Simulation summary

At the HSE06 level, CuInMgTe3 in Cm shows a phonon thermal conductivity in the direction of highest conductivity at room temperature from HSE06 Boltzmann transport calculations of 6.91 W m-1 K-1. At the r²SCAN+U with independent particles and r²SCAN+U's gap level, CuMnO4V in Cmcm shows a polarization-dependent absorption edge shift of 0.11 eV, an electronic contribution to the relative permittivity at the independent-particle level of 6.16, a linear absorption coefficient at a wavelength of 589 nm of 11.68 per μm and a maximum theoretical power conversion efficiency (PCE) of a solar absorber layer 50 nm thick of 15.5 %. At the r2SCAN level, Ca2Na2O6Te in C2/m shows a net magnetization of 0.00 μB/atom. According to an optimally tuned hybrid (PBE-based, with a spin-orbit correction), Pb(OH)Br in C2/m has a min. direct gap minus E_g (optimally tuned hybrid DFT) of 0.03 eV. According to r2SCAN, MoAlGe in P3212 has a B_0 of 176 GPa. According to AMSET without the carriers' screening of phonons (r²SCAN's bands fitted to HSE06's, with spin-orbit coupling), CaCu2O4 in I41/a has an AMSET electron drift mobility at T = 600 K of 7 cm²/(V s), a maximum n-type power factor at 600 K (AMSET) of 8.9 μW/(cm K²), an n-type Seebeck coefficient S (10¹⁹ cm⁻³, 600 K, AMSET) of -462 uV/K, a maximum n-type thermoelectric figure of merit at 600 K for an assumed κ_L of 0.42, an electron mobility μ_e at 600 K along the second-highest-mobility axis (AMSET) of 8 cm²/(V s) and an electron POP scattering rate at 600 K (undoped crystal) of 106.2 per ps. At the r²SCAN+rVV10 level, ordered MgTe0.8S0.2 in I-4m2 shows a D_calc of 3.57 g cm⁻³, an energy relative to competing phases of 38 meV per atom and a cohesive energy per atom of 3.34 eV per atom. According to Boltzmann equation in PBEsol, Sn5Te6 in C2/m (temperature: 300) has a phonon ⟨Γ/ω⟩ at room temperature (PBEsol, BTE) of 2.94 %. According to HSE06, Mg2Zn3Se5 in C2 has a calculated band gap of 2.83 eV. At the HSE06 level, cesium metatitanate in Cmcm shows a total (electronic + ionic) dielectric constant of 13.3. According to r2SCAN, the BBaKO3(001) surface in C2/m (remark: may be polar) has a surface energy per unit area of 0.82 J m-2. At the r²SCAN, for the best-conducting or the mean polarisation level, FeSn2 in I4/mcm (remark: above a zero of ε1 at 0.34 eV that is too damped to count) shows a lowest plasmon energy (best-conducting or mean polarization) of 15.12 eV. At the r²SCAN+U level, elpasolite CuF6K2Na shows a maximum magnetic moment on an individual atom of 1.24 μB, a magnetization of 0.00 T and a magnetic energy difference ΔE = E_other − E_FM (lowest-energy other order) of -3 meV per magnetic atom. At the r²SCAN+U level, BiCu7O12 in Im-3 shows a r2SCAN+U BTE 4ph share of heat-carrying phonon scattering at room temperature of 15.0 %. According to r²SCAN+U, CuNiO12V4 in P-1 (temperature: 300) has a r2SCAN+U BTE 4ph share of heat-carrying phonon scattering at room temperature of 9.5 % and a phonon mean free path at 50% cumulative lattice thermal conductivity at room temperature (BTE, r2SCAN+U) of 8.0 nm. According to r²SCAN, Reuss's bound at 300 K, KLiZnO2 in C2/m has a Reuss bulk modulus K_R at room temperature (r2SCAN) of 60.3 GPa. At the r²SCAN+rVV10 level, the (116) surface of Pd5Cd3 in I4/mmm shows a surface energy per unit area of 1.64 J m-2. At the r2SCAN level, the (22-1) surface of YAl3O6 in C2/c shows a surface energy per unit area of 1.29 J m-2. According to r2SCAN, OZr3 in R-3c has a second-highest principal plasma energy divided by the highest of 0.65, a flat-surface absorptance averaged over the solar spectrum of 45 %, a luminous transmittance in daylight (10 nm film) of 22 %, a −ε′/ε″ (633 nm) of 0.00, a R(633 nm) of 54 % and a reflectance contrast between polarisations at 633 nm of 10 points. At the r2SCAN level, Al3Si in Pm-3m shows a net transport spin polarization along the majority-spin direction of 0.00 %, a min. plasma freq. over all directions of 11.97 eV, an intraband plasma frequency maximised over crystal directions of 11.97 eV, a ρ_0λ of 5.2 10⁻¹⁶ Ω m², a ρ × λ (best axis) of 5.2 10⁻¹⁶ Ω m² and a resistivity times electron mean free path along the axis where the product is largest of 5.2 10⁻¹⁶ Ω m². At the r2SCAN level, BaCu2Ga in R-3m shows a formation energy per atom of -0.25 eV per atom. According to HSE06, spinel manganese ferrite (temperature: 300) has a fraction of the scattering of heat-carrying phonons arising from four-phonon (4ph) processes in an HSE06 Boltzmann transport calculation at room temperature of 5.0 % and a cutoff MFP giving half of the total lattice thermal conductivity at room temperature by the BTE with the HSE06 hybrid functional of 100.5 nm. According to Boltzmann equation in the hybrid HSE06, AlCuS4Zn2 in I-42m (temperature: 300) has an average κ_L at room temperature (HSE06, BTE) of 11.08 W m-1 K-1, a lattice contribution to the thermal conductivity at room temperature, minimized over direction (Boltzmann equation, HSE06 hybrid functional) of 10.86 W m-1 K-1, an anisotropy factor κ_lat(max)/κ_lat(min) at room temperature from the BTE with the HSE06 hybrid functional of 1.06, a mean relative phonon linewidth at room temperature (BTE, HSE06) of 2.56 % and a κ_C/(κ_P + κ_C) at room temperature (phonon BTE, HSE06) of 1.24 %. According to r²SCAN+U, CaCoLa2O6 in R-3 (remark: the magnetic order is undecided) has a maximum magnetic moment on an individual atom of 1.01 μB, a magnetization of 0.09 T and a magnetic energy difference ΔE = E_other − E_FM (lowest-energy other order) of 0.0 meV per magnetic atom. According to HSE06, ordered Ga0.5Al0.5Sb in R3m has a κ_L along a at room temperature (HSE06, BTE) of 44.15 W m-1 K-1, a b-axis lattice thermal conductivity at room temperature (HSE06, phonon BTE) of 44.15 W m-1 K-1, a lattice thermal conductivity along the c axis at room temperature (BTE, HSE06) of 41.38 W m-1 K-1, a cutoff MFP giving half of the total lattice thermal conductivity at room temperature by the BTE with the HSE06 hybrid functional of 989.2 nm, an isotopically pure mean κ_L at room temperature (HSE06, BTE) of 44.20 W m-1 K-1 and a fraction of the scattering of heat-carrying phonons arising from four-phonon (4ph) processes in an HSE06 Boltzmann transport calculation at room temperature of 17.1 %. According to Boltzmann equation in r²SCAN, with B's mass set to 1, chalcopyrite BCuSe2 in I-42d (temperature: 300, mass of: B, mass: 1.0) has a Tr(κ_ph)/3 at room temperature from the phonon Boltzmann equation at the r2SCAN level, with one atomic species assigned a different mass of 7.64 W m-1 K-1, a largest principal value of the r2SCAN BTE lattice thermal conductivity tensor at room temperature with the mass of one element artificially altered of 8.50 W m-1 K-1, a lowest directional κ_L at room temperature (r2SCAN, phonon BTE, mass of one element altered) of 7.22 W m-1 K-1, a κ_L,max/κ_L,min at room temperature (r²SCAN, BTE, mass of one element modified) of 1.18, an orientationally averaged lattice thermal conductivity κ_l at room temperature with monoisotopic elements and mass substitution on one species (Peierls–Boltzmann equation, r2SCAN) of 7.76 W m-1 K-1 and a mean relative phonon linewidth at room temperature (BTE, r2SCAN, one element's mass changed) of 1.51 %. At the Boltzmann equation in r²SCAN+rVV10 level, Ga2SnTe in I-42d shows a relative coherence contribution to the lattice thermal conductivity at room temperature (BTE, r2SCAN) of 1.59 %, a maximum-to-minimum directional phonon thermal conductivity ratio at room temperature from vdW-corrected r²SCAN of 1.15, a vdW-corrected r2SCAN phonon thermal conductivity κ_ph in the direction of poorest heat conduction at room temperature of 8.47 W m-1 K-1, a r2SCAN+vdW average phonon linewidth-to-frequency ratio at room temperature of 1.2 % and a BTE-calculated mean phonon thermal conductivity κ_ph at room temperature using the r²SCAN functional of 9.31 W m-1 K-1. At the ensemble Monte Carlo (on r²SCAN's valleys corrected by HSE06) level, MgS3Zn2 in Cmc2_1 shows an electron drift velocity reduction from E_peak to 2E_peak of 39 %, an electron v_d,max of 1.82 10⁷ cm/s, a field required for 90% of maximum electron velocity of 75 kV/cm, an electron mobility parallel to the electric field (Monte Carlo) of 380 cm²/(V s), a field E_peak of maximum electron drift velocity of 97 kV/cm and an average energy per electron in an electric field of 100 kV/cm of 0.355 eV. According to HSE06, double perovskite calcium magnesium tungstate has a calculated band gap of 4.87 eV. At the r2SCAN level, Cu2ZnSiSeS3 in Pc shows a calculated band gap of 1.88 eV. According to r2SCAN, Al2Ge2Sc in P-3m1 has a root mean square Fermi velocity of 6.59 10⁵ m/s, a plasma frequency along the a axis of 5.42 eV, a plasma frequency along the b axis of 5.42 eV and an unscreened plasma frequency along c of 1.49 eV. According to r2SCAN, calcium dialuminate in C2/c has a r2SCAN-BTE phonon thermal conductivity at 600 K, maximised over all directions of 6.49 W m-1 K-1.